compound	space group	system	method	frequency of the lowest Γ-point optical mode (negative values denote imaginary frequencies) [1/cm]
Zr4TiVN6	P3m1	-	SevenNet-0 (machine-learned potential)	73.51
MgYSn2	P4/mmm	applied [001]–[110] shear of +2.25%	DFT-r2SCAN	82.46